Computed values

At the r2SCAN+rVV10 level, the reaction aniline → C6H6N* + H* (by C-H scission, with the H going to the surface's N) on bare TiN(100) surface (A = 1.16 nm² per cell) shows a Bader charge of the reacting Ti atom at the transition state of 1.87 e, a Bader charge of the reacting N atom at the transition state of -1.74 e, a Bader charge of the reacting C atom at the transition state of -0.33 e and a Bader charge of the reacting H atom at the transition state of 0.36 e.